[HSE06 on r2SCAN+rVV10 geometries] Y-substituted wurtzite AlN (33.3% cation-site substitution), (0001) epitaxial film, -2% biaxial strain, alloy modeled by one Al₃₂Y₁₆N₄₈ SQS, polarization reversal of 48 formula units along the lowest path found without constraints (remark: not checked against measurements): switching barrier = 20.5 meV per formula unit
[DD-PBE0 on HSE06 geometries] zincblende gallium monophosphide (F4̄3m, No. 216), Mg incorporated on the Ga sublattice complexed with a missing P atom, charge +1, spin 1/2, about C3v symmetry, nucleus: P with 4 Ga at 2.32 to 2.39 Å, 2.32 Å from the atom with the most spin, mean of 3 alike (remark: this charge is never the stable one): net spin on the atom (in its Voronoi cell) = 0.018 electrons
[TASK] oxygen-vacancy–sulfur complex near the interface of o-Hf₀.₅Zr₀.₅O₂(100) grown on a-SiO₂, offset 0.7 Å from interface no. 1 toward the interior of the orthorhombic Hf₀.₅Zr₀.₅O₂ (remark: one site in one model; a metastable level in HSE06; the defect moves or rebonds away from this site; includes a wider rearrangement of the stack; the same calculation in HSE06 missed its lab check): transition level above valence band of orthorhombic Hf0.5Zr0.5O2 (+6/+5) = 2.77 eV, transition level above valence band of orthorhombic Hf0.5Zr0.5O2 (+5/+4) = 0.43 eV
[rev-vdW-DF2] bilayer of GaSe-type GaInSe2 (Se-In-Ga-Se from the bottom) on ZrSe2 in AbC AbbA stacking, registry given bottom first, anions in caps, strained to a shared lattice constant a (remark: not checked against measurements; sensitive to the choice of valence shells): interlayer spacing between the facing atomic planes = 3.013 Å
[HSE06] H_i near the Si₃N₄/GaN interface, both polar faces of GaN, in a-Si₃N₄, 4.7 Å from the Si₃N₄/GaN(0001̄) interface (N face, interface 2), bound to 1 N for q = +1 and 1 Si for q = -1 (remark: one site in one model; this method missed its lab check; includes rebonding): mass-weighted displacement ΔQ between the charge states (+1/-1) = 10.3 amu^½ Å
[r²SCAN] Cl diffusion along the Σ13 (320)[001] symmetric tilt grain boundary in fcc Cu (remark: this method missed its lab check): activation energy including any defect formation (along [001]) = 1.13 eV, activation energy including any defect formation (along [2-30]) = 1.52 eV
[LC-ωPBE-D3(BJ)/SMD//B3LYP-D4] the aqueous cleavage of the Si-O bond of SiH(CH3)2-OSiH3 (a cluster model of a silylated oxide or low-k film) by HF, 3 further explicit waters, etchant at 1 mol/L, associative path (remark: this method missed its lab check): Gibbs energy barrier at 25 °C (largest rise from the reactants or any minimum reached first) = 87.0 kJ/mol, log10 of the Eyring rate per bond in s⁻¹ (25 °C, 1 mol/L of etchant) = -2.4
[ωB97X-D3(BJ)] transition state of the gas-phase protolysis Pt(CH3)Cp(OH)2 + H2O → PtCp(OH)3 + CH4, on the singlet potential energy surface: magnitude of the imaginary frequency = 1280 cm-1, total Hirshfeld charge on the first reactant's atoms = 0.09 e
[rev-vdW-DF2//r2SCAN+rVV10] initially bare ZrN(100) in which 2.4 N per nm² have been substituted by O, reaction N(surface) + H2O(g) + 1/2 H2(g) → O(surface) + NH3(g), 0.84 nm² surface cell (remark: not checked against measurements): mean reaction energy (from zero up to this coverage) = -0.33 eV, mean reaction energy (from 1.2 per nm² up to this coverage) = -0.28 eV
[r²SCAN] amorphous ternary oxide containing indium and zinc in a mole ratio of 2 to 1, O atom (bonded to 2 In and 2 Zn at 2.01 to 2.13 Å), no defects, quench #6 (remark: such values missed their lab check; a learned potential made the glass): quadrupole coupling C_Q of ¹⁷O = -2.26 MHz, field-gradient asymmetry η = 0.35
[DD-PBE0 on HSE06 geometries] HfZrO₄ (hafnium zirconate) (Pc, No. 7), Ga incorporated on the Hf sublattice complexed with N incorporated on the O sublattice, polar orthorhombic phase, Hf and Zr in alternate (001) planes, charge -1, spin 1/2, on the O site with 2 Hf and 1 Zr at a mean 2.11 Å, about C1 symmetry, nucleus: Hf with 6 O at 2.03 to 2.29 Å and 1 N at 2.22 Å, 2.22 Å from the atom with the most spin (remark: this charge is never the stable one): net spin on the atom (in its Voronoi cell) = -0.007 electrons
[r²SCAN] bixbyite diindium trioxide (Ia3̄, No. 206), Mo incorporated on the In sublattice complexed with the F interstitial, charge-state-specific ground-state geometry (remark: not checked against measurements): relaxation volume (charge 0) = 1.4 Å³
[RPBE ΔSCF on r2SCAN+rVV10 geometries] bare CoSi2(111), ending in a Si-Co-Si trilayer, I atom (in I3Ti; bonded to Ti, and to Co and Si of the surface) of reacted TiI4 (split into I3Ti (on Co and Si) and I (on Co and Si)), coverage 0.91 per nm² (remark: its lab check passed, but had no case like this; other products may be lower): core-level I 3d5/2 binding energy (from the Fermi level, calibrated to one measured line) = 619.64 eV
[r²SCAN] wurtzite GaN (P63mc), Li on Ga's site next to Zn on Ga's site, net spin 1 μB at charge 0 and 2 μB at charge -1, in a metastable form at charge -1 (remark: the spin is unsure; from an extrapolated curve; such values missed their lab check): relaxation energy (charge -1, from the geometry of charge 0) = 0.93 eV, Huang Rhys factor (charge -1, from the geometry of charge 0) = 31
[rev-vdW-DF2] bare Al(111), band of the skeletal bend at N bonded to two Al and two C (mixed with the symmetric Al-N stretch of N bonded to two Al and two C; one mode per cell) at the reacting site after the step SiMe3* → SiMe2* + Me* (earlier: SiMe3(NMe2) dissociates at its bond to NMe2), 1.1 nm² cell (remark: not checked against measurements; the product may have lower forms): infrared intensity (per cell, field normal to the surface) = 2.7 km/mol
[DD-r2SCAN + one-dimensional multiphonon theory with HSE06 coupling] monoclinic HfO2 (P21/c), W on Hf's site next to a vacancy of O, on the O site with 3 Hf neighbours at a mean 2.08 Å, net spin 3 μB at charge -1 and 2 μB at charge -2 (remark: the spin is unsure; the carrier changes its orbital on the way; from an extrapolated curve; other routes probably dominate; such values missed their lab check badly, and real capture can be far faster): direct multiphonon capture cross-section at 300 K (electron capture at charge -1) = 2.5e-18 cm²